Simulation summary

Crystal	Space group	System	Functional	Remark	Electron-phonon resistivity at 300 K [μΩ·cm]
Pd3Zr	Pm-3m, #221	-	PBEsol	-	14
GaPd7	Fm-3m, #225	-	PBEsol	-	18
ZrTiSi	P4/nmm	-	r2SCAN	-	39
BaLaZn2Si2	P-3m1	-	PBEsol	-	78
V5TaC3	R3, #146	using the TaNb5C3 cell parameters	PBEsol	doubtful	163
In3NAsSb	P3m1	+1% uniaxial strain along [1-100]	PBEsol	doubtful	113
Al3Rh2Ti	Pm, #6	-	PBEsol	-	53
CuNiLaSi	P6_3mc, #186	using the SrNiCuSi cell parameters	r2SCAN	-	47
Zn2ScY	P4/mmm, #123	-	PBEsol	-	52
SnZrMg6	Amm2, #38	-	PBEsol	-	21
V2MoPd	P4/nmm	-	r2SCAN	-	22
Al5PtCo	Cm, #8	using the CoNiAl5 cell parameters	r2SCAN	-	13